DFT results

According to DFT (LDA), Sn(Si) (site 5 of 5) in Co4NiSi10 (R-3m, no. 166) (dopant: Sn, 10%) has a unit-cell edge length a of 3.762 Å, a lattice parameter c of 47.61 Å, an average nearest-neighbor distance at the 10-coordinate dopant site of 2.715 Å and a change in average atomic volume of 5.589 %.
According to PBE+D3, InGaBP3 (P3m1) (remark: doubtful: it includes the strain energy of another functional's geometry) has an E_f of -0.05 eV/atom.
According to PBE+D3(BJ), Bi(Sb)[0] (site 2 of 3) in BiSb3Se2Te4 (P1, no. 1) (supercell size: 30 atoms, reference: pure elements) has an energy of formation of -0.26 eV.
At the SevenNet-l3i5 (machine-learned potential) level, a neutral Nb-on-Hf antisite in a sheet of HfNbS4 (under +1% of biaxial strain in its plane, 36-atom cell, from the pure elements) shows an energy of formation of 1.69 eV.
According to DFT-PBE, Cu substituting for Ni in MnFeNi2 (P4/mmm) (6.25% Cu) has a total magnetization of the cell of 59.2 μB and a maximum site-projected spin moment of 3.369 μB.
According to optB88-vdW, the (11-20) facet of HfZrN2 (P-6m2, no. 187) (9.4 Å thin film) (remark: doubtful: it includes the strain energy of another functional's geometry) has an E_surf of 2.79 J/m².
According to MS2, the (11-20) facet of BAlN2 (P3m1, no. 156) (7.1 Å thin film) has a VBM depth below vacuum of 5.02 eV.
According to PBE+D3(BJ), BiVP2Br2 (Pm, no. 6) has an average DOS within approximately ±0.4 eV of the Fermi level of 0.403 states/eV per atom, a spin polarization near the Fermi level of 25.51 % and a maximum site-projected spin moment of 0.238 μB.
According to DFT-r2SCAN, N(O) (site 3 of 3) in Mg4ZnO5 (R-3m, no. 166) (on 1 of 20 sublattice sites) has a calculated largest energy gap near the Fermi level of 3.017 eV and a calculated HOMO-LUMO gap of 0.000 eV.
At the DFT-r2SCAN level, a sheet of Sb4SeS5 (remark: doubtful: it includes the strain energy of another functional's geometry) shows an E_f of -0.25 eV/atom.
According to DFT-PBEsol, Ta3Nb2C5 (C2/m, no. 12) has an average DOS within approximately ±0.4 eV of the Fermi level of 0.329 states/eV per atom.
According to PBE+D3, a 2D slab of InGaS2 (P63mc, no. 186) (3-layer slab) has a calculated electronic band gap of 1.19 eV.
At the PET-OMat-S (machine-learned potential) level, the (0 0 1) facet of diamond-cubic Ge (Fd-3m, no. 227) (17.3 Å film with H-terminated surfaces) shows a surface formation energy with respect to the bulk and H2 molecules of 0.476 J/m².
At the revPBE level, the (0 0 1) facet of rock salt MgSe (8.2 Å thin film) shows a VBM depth below vacuum of 5.31 eV.
At the DFT-r2SCAN level, Cs2MnHF5 (I4mm, no. 107) (remark: doubtful: it includes the strain energy of another functional's geometry) shows a formation energy referenced to the Fm-3m phases of Cs2MnF6 and Cs2MnH6 of -22.03 meV/atom.
Experimentally, Al (Fm-3m) has a vacancy formation energy of 0.67 eV (monovacancy). According to DFT-PBE, V(Al)[0] in hcp Al ((0001) biaxial strain ε = -2.4%, 36-atom cell, relative to the pure elements) has an energy of formation of 0.45 eV.
At the PET-OMat-S (machine-learned potential) level, Ge3Sn2SiN8 (Pm, no. 6) shows an aggregate compressional wave velocity VP of 6.810 km s⁻¹, a polycrystalline transverse sound velocity of 3.562 km s⁻¹ and an elastic Debye temperature θD of 495.7 K.
At the DFT-r2SCAN level, Sb(Si) (next to 1 Si and 3 Sn) in SnGe5Si2 (R3m, no. 160) (dopant: Sb, 25%) shows an average DOS within approximately ±0.4 eV of the Fermi level of 0.205 states/eV per atom.
At the DFT-PBE level, the (001) surface of pyrite-type NiAs2 (Pa-3) (8.7 Å film) shows a mean nearest-neighbour distance of 2.332 Å, a vertical distance between the film's topmost and bottommost nuclei of 6.795 Å and a smallest interatomic separation of 2.317 Å.
According to SevenNet-0 (machine-learned potential), Hf2ZrSnSi4O16 (P-4m2, no. 115) has a bulk modulus B0 of 205 GPa.
At the PBE+D3(BJ) level, Bi(Se) in MoSeTe (P-3m1, no. 164) (on 1 of 8 sublattice sites) shows a substitutional energy of 1.86 eV.
As measured, CdTe (F-43m) has an ionisation energy of 5.8 eV. According to HSE06@PBE, the (11-20) facet of wurtzite CdTe (P63mc, no. 186) (4.7 Å thin film) has a VBM depth below vacuum of 6.04 eV.
At the DFT-PBEsol level, SnSi4 (R3m) shows a calculated HOMO-LUMO gap of 0.000 eV.
According to MACE-MPA-0+D3(BJ) (machine-learned potential), BaCu2O2 (I41/amd) has an E_f of -1.41 eV/atom.
According to DFT-PBEsol, the (11-20) surface of CoCuSn2 (P-3m1) (4.0 Å film) (remark: doubtful) has an average DOS within approximately ±0.2 eV of the Fermi level of 0.978 states/eV per atom.
At the AM05 level, A15 Nb3Ge (remark: doubtful) shows an average DOS within approximately ±0.4 eV of the Fermi level of 1.048 states/eV per atom.
At the DFT (LDA) level, a 2D slab of CuSb2GaSe5 (P3m1, no. 156) (layer number N = 1) (remark: doubtful) shows an E_vac − EF of 4.88 eV.
According to GFN1-xTB (tight binding), P substituting for C in Si3C (P-4m2) (1 in 8) has an average DOS within approximately ±0.4 eV of the Fermi level of 0.090 states/eV per atom.
In experiments on bulk Si3N4 (amorphous), the band gap is 5.0 eV (approximate value). According to HSE06@PBE, the (0001) surface of β-Si3N4 (P63/m) (7.3 Å film) has a calculated electronic band gap of 3.30 eV.
According to PBE+D3(BJ), As(S) (next to 3 Mo) in TaMoS4 (P-6m2, no. 187) (on 1 of 16 sublattice sites) (remark: doubtful) has an average DOS within approximately ±0.4 eV of the Fermi level of 0.462 states/eV per atom.
According to DFT-PBE, the (0 1 0) facet of BaAu2PbO4 (C2/m, no. 12) (3.8 Å thin film) has a calculated Eg^dir of 0.583 eV.
At the DFT-r2SCAN level, the (001) surface of CrSi (P213) (9.1 Å film) (remark: doubtful) shows an E_surf of 2.32 J/m².